Calculated properties

* Cd₄SeTe₃ (Pm): r2SCAN meta-GGA volume 33.6 Å³/atom
* BaAg₃Pb (I4mm): HISS volume 27.6 Å³/atom
* In3Al2PAs4 (R3m): HSE06 hybrid DFT calculated band gap 1.22 eV
* GeSi₆C (P3m1), +1.5% (0001) biaxial strain: DFT-LDA volume 17.8 Å³/atom
* PdAu2In (F-43m): DFT (PBEsol) volume 17.1 Å³/atom
* Xe (P6₃/mmc), at 3 GPa: r2SCAN meta-GGA calculated band gap 7.14 eV; vs lab value: Xe (solid, Fm-3m) at ambient pressure: band gap 9.33 eV
* MgZnCdO₃ (P1): r2SCAN meta-GGA hole mass (harmonic mean over directions) 0.801 m_e, highest zone-centre vibration of the computed cell 551.5 cm⁻¹, energy of mixing from MgZn2O3 and MgCd2O3 in the Cc structure 7.246 meV/atom
* Mg₃ZnO₄ (P6̄m2), +3% strain applied along the [112̄0] axis: r2SCAN meta-GGA volume 11.1 Å³/atom